Calculations on the etch step (*N)2(*NH)SnF + HF(g) + H2O(g) → (*N)2SnF2···*NH2 + H2O(g) (HF adding across the Sn-N back bond (to *NH), with H2O as the proton's relay; Sn in place of the reacting Si atom) on β-Si3N4(0001) with 6.0 NH2 and 6.0 NH per nm² (1.50 nm² cell) with transition-state theory on RPBE//r²SCAN+rVV10 (remark: r2SCAN+rVV10 missed its lab check on barriers; a lower path may exist) yield a log10(k/s⁻¹) for barrier crossing from the adsorbed state at 25 °C of -12.2, a log10(k/s⁻¹) for barrier crossing from the adsorbed state at 250 °C of -1.8 and a log10(k/s⁻¹) for barrier crossing from the adsorbed state at 600 °C of 3.7.
With HSE06 on r²SCAN geometries, we obtain for In-doped diamond (Fd-3m) with [In] = 2.8×10²¹ cm⁻³ (1.56 at.% on C sites) (periodic dopants in the neutral charge state, lattice vectors of the r2SCAN-relaxed undoped host, spin-orbit effects omitted) (remark: not checked against measurements; the valence band edge is ill-defined) a theoretical average minority-spin In p-level energy in the gap above the valence-band edge of 1.21 eV, a theoretical minority-spin In p gap-level bottom above the VBM of 1.09 eV, a theoretical top of the minority-spin In p level in the gap above the valence band edge of 1.31 eV, an electron filling of the spin-minority In p-derived gap level of 67 % and a fraction of the minority-spin In p in-gap state localized on In of 27 %.